Within DFT (r2SCAN), a (0001)-oriented surface of Zr2Fe3Ge (P63/mmc) (terminated by half a plane of Ge, with Zr beneath) is found to have an outer atoms move out from slab middle (Ge) of -0.01 Å.
The (100) surface of Sr2PtSbO6 (C2/m) (ending in Sr over O) was studied in DFT (r2SCAN) (remark: The ionisation energy lies outside the usual range, so it may be wrong), where its outer atoms move out from slab middle (Sr) equals -0.42 Å.
Within DFT (r2SCAN), a (10-1)-oriented surface of CsLa(SO4)2 (P21/c) (terminated by half a plane of O, with half a plane of O, half a plane of O, S, half a plane of O, CsLaO, S, O, O, O, O, O, O, S, CsLaO and 2 O beneath) is found to have an outer atoms move out from slab middle (O) of -0.10 Å.
The (112) surface of Mn2Ni4GaAl (P4/mmm) (ending in Mn2Ni4GaAl over Mn2Ni4GaAl) was studied in DFT (r2SCAN), where its outer atoms move out from slab middle (Ni) equals -0.13 Å, its outer atoms move out from slab middle (Mn) equals 0.10 Å, its outer atoms move out from slab middle (Ga) equals 0.09 Å and its outer atoms move out from slab middle (Al) equals 0.04 Å.
Within DFT (r2SCAN), a (101)-oriented surface of TmNiGa (Pnma) (TmNi-terminated, with Tm beneath) is found to have an outer atoms move out from slab middle (Ni) of -0.70 Å and an outer atoms move out from slab middle (Tm) of -0.17 Å.
A (100)-oriented surface of In2SeS2 (I41md) (terminated by half a plane of S, with In beneath) was studied in r²SCAN+rVV10, where its outer atoms move out from slab middle (S) equals -0.54 Å.
A (110)-oriented surface of SnSiS3 (P21/c) (terminated by S (out of 3 S), with S, S (out of SnS), Si, Si, S, Sn (out of SnS), 2 S (out of 3 S) and Sn beneath) was studied in r²SCAN+rVV10, where its outer atoms move out from slab middle (S) equals -0.01 Å.
Within DFT (r2SCAN), a (10-11)-oriented surface of Bi2Nb3S6 (P63/mcm) (terminated by S (out of BiS2), with Nb, half a plane of S, BiS (out of BiS2) and Nb beneath) is found to have an outer atoms move out from slab middle (S) of 0.06 Å.